lead metatantalate in #123, +2.25% strain along [001], no Poisson relaxation by DFT-PBEsol => E<sub>strained</sub> − E<sub>unstrained</sub> 7.859 meV/atom, uniaxial tensile stress (negative in compression) 7.708 GPa
SnGeSe4 in C2/m, -1.5% biaxial strain in the (100) plane by r²SCAN+D3(BJ) => E<sub>strained</sub> − E<sub>unstrained</sub> 5.286 meV/atom, average in-plane normal stress (+ tensile, − compressive) -2.352 GPa
A-type lanthana, +1.5% strain applied along the [11-20] axis by DFT-PBEsol => E<sub>strained</sub> − E<sub>unstrained</sub> 0.996 meV/atom, uniaxial tensile stress (negative in compression) 1.373 GPa
intermetallic CuIr<sub>3</sub> in #65, +2.4% strain applied along the [100] axis by PET-OMat-S (machine-learned potential) => E<sub>strained</sub> − E<sub>unstrained</sub> 6.687 meV/atom, uniaxial tensile stress (negative in compression) 6.057 GPa
WSSe in R3m, +1.5% biaxial strain in the (0001) plane, other dimensions held by r²SCAN+D3(BJ) => E<sub>strained</sub> − E<sub>unstrained</sub> 7.124 meV/atom, average in-plane normal stress (+ tensile, − compressive) 3.969 GPa
InAl2NAs2 in Imm2, -2.25% biaxial strain in the (100) plane by BLYP => E<sub>strained</sub> − E<sub>unstrained</sub> 10.91 meV/atom, average in-plane normal stress (+ tensile, − compressive) -3.747 GPa
RuPtO<sub>4</sub> (ruthenium platinum oxide) in #65, +2.4% (001) biaxial strain, out-of-plane dimension fixed by HISS => E<sub>strained</sub> − E<sub>unstrained</sub> 23.61 meV/atom, average in-plane normal stress (+ tensile, − compressive) 14.44 GPa
sodium gallate in #122, (100) biaxial strain, ε = -2% by PET-OMat-S (machine-learned potential) => E<sub>strained</sub> − E<sub>unstrained</sub> 4.173 meV/atom, average in-plane normal stress (+ tensile, − compressive) -2.540 GPa
rock-salt barium monoxide in #225, applied [001]–[110] shear of +3% by PET-OMat-S (machine-learned potential) => E<sub>strained</sub> − E<sub>unstrained</sub> 2.257 meV/atom, tangential stress 1.083 GPa
MgHgO2 in R-3m, +2.4% uniaxial strain along [0001] by rev-vdW-DF2 => E<sub>strained</sub> − E<sub>unstrained</sub> 8.781 meV/atom, uniaxial tensile stress (negative in compression) 8.815 GPa
Mg3ZnO4 in Cmmm, +2.4% biaxial strain in the (001) plane by rigid-ion Morse (force field) => E<sub>strained</sub> − E<sub>unstrained</sub> 11.28 meV/atom, average in-plane normal stress (+ tensile, − compressive) 7.739 GPa
KClF6 in R-3, +0.75% uniaxial strain along [11-20] by DFT-r2SCAN => E<sub>strained</sub> − E<sub>unstrained</sub> 0.071 meV/atom, uniaxial tensile stress (negative in compression) 0.212 GPa
K<sub>2</sub>Cd<sub>2</sub>OSe<sub>2</sub> in #12, (010) biaxial strain, ε = -1.5% by r²SCAN+rVV10 => E<sub>strained</sub> − E<sub>unstrained</sub> 1.972 meV/atom, average in-plane normal stress (+ tensile, − compressive) -0.875 GPa
Ba<sub>3</sub>Sc<sub>4</sub>O<sub>9</sub> (barium scandium oxide) in #148, (11-20) biaxial strain, ε = +1.5% by DFT-PBEsol => E<sub>strained</sub> − E<sub>unstrained</sub> 5.289 meV/atom, average in-plane normal stress (+ tensile, − compressive) 3.904 GPa
As<sub>2</sub>SSe<sub>2</sub> in #166, (0001) biaxial strain, ε = -0.75% by r²SCAN+D3(BJ) => E<sub>strained</sub> − E<sub>unstrained</sub> 1.175 meV/atom, average in-plane normal stress (+ tensile, − compressive) -1.106 GPa
silver(I) carbonate in #11, applied [001]–[010] shear of +1.5% by DFT-r2SCAN => E<sub>strained</sub> − E<sub>unstrained</sub> 0.221 meV/atom, tangential stress 0.380 GPa
ordered Hf<sub>0.5</sub>Ti<sub>0.5</sub>Au in #99, -2.25% (001) biaxial strain, out-of-plane dimension fixed by PET-MAD-S 1.6 (machine-learned potential) => E<sub>strained</sub> − E<sub>unstrained</sub> 17.96 meV/atom, average in-plane normal stress (+ tensile, − compressive) -7.457 GPa
4H-Ge in P63/mmc, -0.8% uniaxial strain along [11-20] by DFT-r2SCAN => E<sub>strained</sub> − E<sub>unstrained</sub> 0.651 meV/atom, uniaxial tensile stress (negative in compression) -1.154 GPa
ordered Ge<sub>0.75</sub>Si<sub>0.25</sub> in #51, (010) biaxial strain, ε = -1.5% by GFN1-xTB (tight binding) => E<sub>strained</sub> − E<sub>unstrained</sub> 4.551 meV/atom, average in-plane normal stress (+ tensile, − compressive) -1.991 GPa
V2MoO8 in Cmm2, +2% biaxial strain in the (001) plane by DFT (LDA) => E<sub>strained</sub> − E<sub>unstrained</sub> 12.59 meV/atom, average in-plane normal stress (+ tensile, − compressive) 8.293 GPa
intermetallic Au<sub>2</sub>AgIn<sub>2</sub>Sn in #115, (001) biaxial strain, ε = -1.5% by rMS-RPBEl (remark: doubtful) => E<sub>strained</sub> − E<sub>unstrained</sub> 1.494 meV/atom
diiron silicide in #164, +1% (0001) biaxial strain, out-of-plane dimension fixed by HISS (remark: doubtful) => E<sub>strained</sub> − E<sub>unstrained</sub> 3.004 meV/atom, average in-plane normal stress (+ tensile, − compressive) 3.885 GPa
GaAl<sub>5</sub>P<sub>5</sub>As in #8, +2% (001) biaxial strain, out-of-plane dimension fixed by GFN1-xTB (tight binding) => E<sub>strained</sub> − E<sub>unstrained</sub> 8.200 meV/atom, average in-plane normal stress (+ tensile, − compressive) 2.925 GPa
Sr<sub>2</sub>SiF<sub>8</sub> in #12, +2% strain applied along the [001] axis by DFT-r2SCAN => E<sub>strained</sub> − E<sub>unstrained</sub> 1.950 meV/atom, uniaxial tensile stress (negative in compression) 2.177 GPa
lead monoxide in #44, (001) biaxial strain, ε = +1.6% by DFT-PBEsol => E<sub>strained</sub> − E<sub>unstrained</sub> 2.189 meV/atom, average in-plane normal stress (+ tensile, − compressive) 1.110 GPa
YRu<sub>2</sub>GeSi in #107, +3% (001) biaxial strain, out-of-plane dimension fixed by rMS-RPBEl => E<sub>strained</sub> − E<sub>unstrained</sub> 33.76 meV/atom, average in-plane normal stress (+ tensile, − compressive) 9.822 GPa
SrLi<sub>2</sub>SiTe<sub>4</sub> in #121, (001) biaxial strain, ε = +2.4% by MACE-MPA-0 (machine-learned potential) => E<sub>strained</sub> − E<sub>unstrained</sub> 4.536 meV/atom, average in-plane normal stress (+ tensile, − compressive) 0.989 GPa
ordered BaS<sub>0.2</sub>Se<sub>0.8</sub> in #71, +2.4% strain along [010], no Poisson relaxation by PET-OMat-S (machine-learned potential) => E<sub>strained</sub> − E<sub>unstrained</sub> 4.738 meV/atom, uniaxial tensile stress (negative in compression) 1.640 GPa
γ-InSe in R3m, -3% uniaxial strain along [1-100], other dimensions held by r²SCAN+D3(BJ) => E<sub>strained</sub> − E<sub>unstrained</sub> 6.110 meV/atom, uniaxial tensile stress (negative in compression) -2.248 GPa
BaP<sub>3</sub> (barium phosphide) in #12, (100) biaxial strain, ε = +3% by PET-OMat-S (machine-learned potential) => E<sub>strained</sub> − E<sub>unstrained</sub> 9.706 meV/atom, average in-plane normal stress (+ tensile, − compressive) 1.927 GPa
Cd<sub>3</sub>HgSTe<sub>3</sub> in #156, -1% strain applied along the [11-20] axis by SOGGA11 => E<sub>strained</sub> − E<sub>unstrained</sub> 0.539 meV/atom, uniaxial tensile stress (negative in compression) -0.359 GPa
ordered BeTe<sub>0.75</sub>Se<sub>0.25</sub> in #38, (010) biaxial strain, ε = +1% by SCAN+rVV10 => E<sub>strained</sub> − E<sub>unstrained</sub> 1.423 meV/atom, average in-plane normal stress (+ tensile, − compressive) 1.008 GPa